First-principles data

Task: estimate the LDA result for ordered Ga₀.₂Al₀.₈P (space group Imm2, No. 44).
Answer: hole mass (harmonic mean over directions) 0.306 m_e